With GGA-PBEsol, we obtain for wurtzite AlN with Lu on 33.3% of the cation sites ((0001) film at +1% biaxial strain, one quasi-random Al32Lu16N48 cell) (remark: the same calculation in r2SCAN+rVV10 missed its lab check) an electromechanical coupling kt² of 22.1 %.

Calculations on a short-circuited capacitor of tetragonal P4mm PbTiO3(001) with Rh-terminated RhAl(001) electrodes (17 cation planes thick, ending in PbO, CsCl-type RhAl strained to fit the film, abrupt single-domain model) with r2SCAN+rVV10 (remark: this method missed its lab check; the electrode is strained by up to 7.8%; includes any change in the interface's bonding) yield a change in the electron barrier on polarization switching (pointing away from the electrode minus toward it) of 0.26 eV, a change in the electron barrier on polarization switching (pointing away from the electrode minus toward it, scaled to a thick film) of 0.27 eV and an effective screening length of 0.013 Å.

Calculations on a free-standing (101) film of 8 cation layers cut from polar orthorhombic (Pca21) Hf0.5Zr0.5O2 (polar axis c, Hf and Zr in alternate planes, with 1 × (NH2⁻ added on the positive face and H⁺ added on the negative face) per 37 Å² cell) with r2SCAN on r2SCAN+rVV10 geometries (remark: not checked against measurements; sensitive to the arrangement of H) yield a vacuum level at the polarization's positive face minus that at its negative face of 0.42 eV.

Calculations on Sr adatom on substrate-free graphene with a nanopore of four missing atoms (one C and its three nearest neighbours) with HSE06+rVV10 on r2SCAN+rVV10 geometries (remark: not checked against measurements; leaving the opening costs more) yield a barrier to pass through the sheet from where it lands of 2.14 eV.